DFT results

Pr on Ca's site in Ca8AsP3I4 [R-3m] (site 6c at 0 0 0.27) was studied in r²SCAN+rVV10 with HSE06 band edges (remark: further charges may be stable), where its unpaired electron count excluding 4f shells at charge +1 equals 0.00 and its unpaired electron count excluding 4f shells at charge 0 equals 1.

Zr on Dy's site in Sr2DyNbO6 [P21/c] was studied in r²SCAN with HSE06 band edges (remark: further charges may be stable), where its unpaired electron count excluding 4f shells at charge +1 equals 0.00 and its unpaired electron count excluding 4f shells at charge 0 equals 1.